Simulation summary

freestanding (111)-oriented film of cubic ZrO2 (P-43m, 5 cation layers thick), 2 O replaced by 2 F apiece on each surface per 45 Å² cell by LDA on r2SCAN+rVV10 geometries (remark: not checked against measurements; the film left that phase as it relaxed, and what it became depends on the search; the bare film was held to its symmetry) → reaction energy relative to the bare film per O replaced by 2 F, consuming HF and releasing H2O (negative if favorable) -2.207 eV
free-standing Hf0.5Zr0.5O2 slab (parent phase: tetragonal P42/nmc, orientation: (001), cation layers: 6), 4 H2O adsorbed on each side of the slab per 26 Å² cell, Hf and Zr on alternating planes, indexed to a 3.6 × 3.6 × 5.2 Å bulk cell by HSE06 on r2SCAN+rVV10 geometries (remark: the same calculation in r2SCAN+rVV10 missed its lab check; the film left that phase as it relaxed, and what it became depends on the search) → ΔE_ads per H2O vs. the bare slab (exothermic if negative) -0.865 eV
free-standing HfO2 slab (parent phase: tetragonal P42/nmc, orientation: (110), cation layers: 6), Miller indices based on a 3.6 × 3.6 × 5.2 Å unit cell, replacement of 3 O with 2 N, 1 such per 26 Å² cell on each surface by LDA on r2SCAN+rVV10 geometries (remark: not checked against measurements; it may have no barrier to the lower form; the bare film was held to its symmetry; only metastable) → total energy change from the clean film per replacement of 3 O by 2 N, with NH3 uptake and H2O release (exothermic if negative) 4.659 eV